DFT results

HSE06 predicts that an N vacancy near the interface of pseudomorphic Al0.5Ga0.5N on GaN(0001) (d = 6.2 Å from interface 2 into GaN, (000-1) N-face of GaN abutting Al0.5Ga0.5N, NN: 4 Ga) (remark: one site in one model; this method missed its lab check) has a vertical charge transition level above the GaN VBM (charge 0 → -1) of 3.85 eV, a lattice relaxation energy following the vertical 0 → -1 transition of 0.67 eV, a vertical charge transition level above the GaN VBM (charge -1 → 0) of 2.42 eV and a lattice relaxation energy following the vertical -1 → 0 transition of 0.76 eV.
HSE06 gives a Ga vacancy near the SiO2/GaN interface, polar faces (1.2 Å into the GaN from interface 2 (N-face (000-1) GaN against SiO2), site bonded to 4 N) (remark: one site in one model; includes a wider rearrangement of the stack; not converged with the cell's size; this method missed its lab check; includes rebonding) a vertical charge transition level above the GaN VBM (charge +3 → +2) of 2.15 eV, a lattice relaxation energy following the vertical +3 → +2 transition of 1.07 eV and a ΔQ (+3/+2) of 10.4 amu^½ Å.
HSE06 gives a near-interface Ga dangling bond with three N back-bonds at Si3N4/GaN(1-100) (d_int = 0.6 Å (in GaN, from interface #1)) (remark: one site in one model; this method failed its lab check on Si and SiC) a vertical charge transition level above the GaN VBM (charge 0 → +1) of 2.11 eV, a lattice relaxation energy following the vertical 0 → +1 transition of 0.95 eV and a ΔQ (+1/0) of 3.0 amu^½ Å.
HSE06 predicts that an interface-adjacent O interstitial in the Al2O3/GaN(0001) heterostructure (interface 2: N-polar GaN (000-1) vs. amorphous Al2O3, site 5.1 Å inside the Al2O3, bonded to 2 Al + 1 O when charged 0, to 3 Al when charged -2) (remark: one site in one model; a metastable level; the defect moves or rebonds away from this site; its depth differs with its charge; this method missed its lab check; includes rebonding) has a vertical charge transition level above the GaN VBM (charge -1 → -2) of 3.63 eV, a lattice relaxation energy following the vertical -1 → -2 transition of 2.67 eV and a ΔQ (-1/-2) of 5.3 amu^½ Å.
HSE06 gives a Ga vacancy near the interface of Al2SiO5 on GaN(0001) (1.5 Å into the GaN from interface 2, the N face, (000-1), of GaN against Al2SiO5, at a site bonded to 4 N) (remark: one site in one model; not converged with the cell's size; this method missed its lab check; includes rebonding) a vertical charge transition level above the GaN VBM (charge -2 → -3) of 4.14 eV, a lattice relaxation energy following the vertical -2 → -3 transition of 1.16 eV, a vertical charge transition level above the GaN VBM (charge -3 → -2) of 1.96 eV, a lattice relaxation energy following the vertical -3 → -2 transition of 1.02 eV and a ΔQ (-2/-3) of 2.5 amu^½ Å.